Calculated properties

DFT (r2SCAN) run on ThGe2As4 [Cccm] finished: crystal density = 6.51 g/cc, cohesion energy = 4.04 eV/atom, D(EF) = 0.081 per eV per atom
DFT (r2SCAN) run on Zn₂Pr [Imma] finished: crystal density = 7.04 g/cc, energy above the convex hull of competing phases = -44 meV/atom, D(EF) = 0.78 per eV per atom
r2SCAN+rVV10 run on Sr₄SiAs₄ [P4̄3m], non-spin-polarized finished: crystal density = 4.40 g/cc, cohesion energy = 3.85 eV/atom
DFT (r2SCAN) run on InScTe₂ [R3̄m] finished: crystal density = 5.59 g/cc, energy above the convex hull of competing phases = 25 meV/atom, cohesion energy = 3.74 eV/atom, D(EF) = 0.10 per eV per atom
DFT (LDA) run on PtOsMoNb [Pmm2] finished: crystal density = 15.90 g/cc, D(EF) = 1.09 per eV per atom
r2SCAN+rVV10 run on TaNbN2I2 [Pmm2] finished: crystal density = 7.02 g/cc, energy above the convex hull of competing phases = 86 meV/atom, cohesion energy = 5.55 eV/atom, D(EF) = 0.25 per eV per atom
DFT (r2SCAN) run on BeGeN2 [Pna21] finished: crystal density = 4.96 g/cc, energy above the convex hull of competing phases = -161 meV/atom, cohesion energy = 5.08 eV/atom
DFT (r2SCAN) run on VCdAgO₄ [Cmcm] finished: crystal density = 5.62 g/cc, cohesion energy = 4.52 eV/atom
r2SCAN+rVV10 run on TaRbCl₆ [F4̄3m] finished: crystal density = 3.30 g/cc, energy above the convex hull of competing phases = 24 meV/atom, cohesion energy = 4.00 eV/atom
DFT (r2SCAN) run on Tl3TmU5O18 [P-1] finished: crystal density = 8.21 g/cc, energy above the convex hull of competing phases = 55 meV/atom
DFT (r2SCAN) run on Au₃Fe [P4/mmm] finished: crystal density = 16.19 g/cc, energy above the convex hull of competing phases = 122 meV/atom, cohesion energy = 3.61 eV/atom, D(EF) = 0.60 per eV per atom
DFT (r2SCAN) run on InCrF4 [P4/mmm] finished: crystal density = 4.35 g/cc, energy above the convex hull of competing phases = 52 meV/atom, cohesion energy = 4.21 eV/atom